Computed values

BSi2Bi (I-42d, no. 122)
functional: DFT (PBEsol)
electronic density of states near the Fermi level (within about 0.2 eV): 0.160 states/eV per atom
G_VRH: 49.69 GPa
isotropic Young's modulus in the Voigt–Reuss–Hill (VRH) scheme: 125.6 GPa
C11: 145.6 GPa
C12: 55.33 GPa
C13: 67.10 GPa

Cr2Zn (I4/mmm), on the lattice of Cr2Al
functional: mBEEF
electronic density of states near the Fermi level (within about 0.2 eV): 0.716 states/eV per atom
⟨vF⟩: 2.554 10⁵ m/s